Calculated properties

Formula  System  Theory  Magnitude of the imaginary frequency [cm-1]  Al-N distance (additional bond between the two reactants) [Å]  Al-N Mayer bond order (additional bond between the two reactants)  Total Hirshfeld charge on the first reactant's atoms [e]  Net spin population on the first reactant's atoms
transition state of the gas-phase abstraction Al(N(CH3)2)3 + NH2 → Al(CH3NCH2)(N(CH3)2)2 + NH3  via the spin-doublet route  ωB97X-D3(BJ)  1116  1.93  0.83  0.08  0.88